Simulation summary

Formula	Space group	Theory	Remark	Volume per atom [Å3/atom]
Zr2O	P42/mnm	HSE06	-	16
Ba2IrCuS6	I4/m	PBEsol	-	22
Sn3HgMg4S6Te2	I4mm	PBEsol	-	24
Ta3W2Mo	P4/mmm	N12	-	16
MnFe6Al5	Cmmm	PBEsol	-	11
HoFe2B2	I4/mmm	mBEEF	-	12
CuTaVO6	P1	PET-OMat-S (machine-learned potential)	not the ground state; doubtful: the cells may differ in a second way, such as a distortion that only some of them made, so their differences needn't come from the stated change	12
SrZnGe	P-6m2	PBEsol	-	24
SnGe2SiSe8	P2	HSE06	-	29
TiCo2Se3	P21/m	r²SCAN+rVV10	-	20
Ba2MgGa2As4	C2/m	r2SCAN	-	26
LaRh4Hg	F-43m	MACE-MPA-0 (machine-learned potential)	-	19
PtNi2Sn4	R-3m	PET-OMat-S (machine-learned potential)	-	20
Ca3SeTe2	P-3m1	PET-MAD-S 1.6 (machine-learned potential)	-	30
Ca8BiSbTe4Br2	C222	PBEsol	-	31
MgAu4CuAl2	R-3m	PBEsol	-	16
Pt12SnPb3	Im-3m	PBEsol	-	17
KScSe2	R-3m	HSE06	-	26
Pd8InGa2	Immm	PBEsol	-	15
In2GaTeSe2	Cm	r²SCAN+D3(BJ)	-	30
CaCoTeO5	C2/c	r2SCAN	-	13
Hf2FePtSb2	I-42d	r²SCAN+rVV10	-	20
Al6PAs5	C2	PBEsol	-	22
Y6CSe3S2	C2/m	PBEsol	-	21
Zr5NbFe3Zn3	Cmm2	PBEsol	-	16
AsSeCl	C2/m	PBEsol+D3	-	24
Ti2NbIn	P4/mmm	r²SCAN+SOC	-	18
CrFeSb4	P2/m	PET-OMat-S (machine-learned potential)	-	22
Sc2HfNbGe2	P-4m2	PBEsol	-	19
BaAgO2	Cmmm	MACE-MPA-0 (machine-learned potential)	-	18
Li2MgSnSe4	Pc	PBEsol	-	26
KRb3CdP2	R3m	r2SCAN	-	40